DFT results

Q: What does r2SCAN give for La4IrAl (F-43m, #216)?
A: The Fermi-level density of states is 0.98 per eV per atom.

Task: estimate the r2SCAN result for LaRh2B2C (I4/mmm, #139).
Answer: imaginary dielectric function ε_2 (interband only) at 3 eV 14 and imaginary dielectric function ε_2 (interband only) at 5 eV 5.1